Simulation summary

Si2TeSe3 [Cm]
functional: HSE
calculated minimum direct band gap: 2.21 eV
calculated SOC-corrected band gap: 2.06 eV
calculated Eg^dir (with SOC): 2.21 eV

WOTe7Cl5 [Pcca]
functional: HSE
calculated minimum direct band gap: 1.39 eV

FePd2O6 [P-31m]
functional: HSE
calculated minimum direct band gap: 1.56 eV

PbTi2O5 [Pmmn]
functional: HSE
calculated minimum direct band gap: 3.98 eV
calculated SOC-corrected band gap: 3.74 eV
calculated Eg^dir (with SOC): 3.96 eV

Cs2Sr(N3)4 [Cmcm]
functional: HSE
calculated minimum direct band gap: 5.22 eV
calculated SOC-corrected band gap: 5.21 eV

Li3FeV(PO4)2(OH)2 [P1]
functional: HSE
calculated minimum direct band gap: 2.18 eV

Na3(H2SO4)(HSO4)3 [P1]
functional: HSE
calculated minimum direct band gap: 7.77 eV
calculated SOC-corrected band gap: 7.77 eV

Ac2PuO6 [Pnnm]
functional: r²SCAN+U
calculated minimum direct band gap: 1.38 eV
calculated SOC-corrected band gap: 1.30 eV

Rb2MgPa2Se6 [C2/m]
functional: HSE
calculated minimum direct band gap: 2.17 eV

ordered Ba0.4Sr0.4Ca0.2TiO3 [Pm]
functional: HSE
calculated minimum direct band gap: 3.80 eV
calculated SOC-corrected band gap: 3.43 eV

FrW3Cl9 [P-3]
functional: r²SCAN+U+rVV10
calculated minimum direct band gap: 2.15 eV
calculated SOC-corrected band gap: 1.91 eV

MoSe2Cl12 [Fdd2]
functional: HSE
calculated minimum direct band gap: 1.52 eV

BaCaV2O7 [Pnma]
functional: r²SCAN
calculated minimum direct band gap: 3.64 eV

PbSbO(PO4) [P-1]
functional: HSE
calculated minimum direct band gap: 4.52 eV
calculated SOC-corrected band gap: 3.73 eV
calculated Eg^dir (with SOC): 4.23 eV

GaHTe [Cm]
functional: HSE
calculated minimum direct band gap: 2.33 eV
calculated SOC-corrected band gap: 1.85 eV
calculated Eg^dir (with SOC): 2.18 eV

NaAcI4 [C2/m]
functional: HSE
calculated minimum direct band gap: 3.66 eV
calculated SOC-corrected band gap: 3.22 eV
calculated Eg^dir (with SOC): 3.44 eV

Gd3SbO3 [C2/m]
functional: r²SCAN
calculated minimum direct band gap: 0.88 eV
calculated SOC-corrected band gap: 0.79 eV

C10H9ClCuN2O5 [C2/m]
functional: HSE
calculated minimum direct band gap: 3.45 eV

CdTl2SnPo4 [I-42m]
functional: HSE
calculated minimum direct band gap: 0.45 eV
calculated SOC-corrected band gap: 0.12 eV
calculated Eg^dir (with SOC): 0.14 eV

Y2Cu2O2TeS [P4mm]
functional: HSE
calculated minimum direct band gap: 1.95 eV
calculated SOC-corrected band gap: 1.76 eV
calculated Eg^dir (with SOC): 1.76 eV

As2S3 [R-3m]
functional: HSE
calculated minimum direct band gap: 1.28 eV
calculated SOC-corrected band gap: 1.22 eV
experiment: As2S3 (amorphous): optical gap 2.35 eV; As2S3 (phase not stated): smallest direct gap 2.9 eV (single crystal, optical absorption and reflectivity)

YbUO4 [R-3m]
functional: HSE
calculated minimum direct band gap: 2.10 eV

LiCuSnS3 [P2_1/m]
functional: HSE
calculated minimum direct band gap: 1.15 eV
calculated SOC-corrected band gap: 1.14 eV
calculated Eg^dir (with SOC): 1.14 eV

BaI2 [P-62m]
functional: GW (G₀W₀@r²SCAN)
calculated minimum direct band gap: 4.96 eV
spectral weight of the quasiparticle peak at the VBM: 0.80
quasiparticle residue at the bottom of the conduction band: 0.83
calculated SOC-corrected band gap: 4.61 eV
calculated Eg^dir (with SOC): 4.61 eV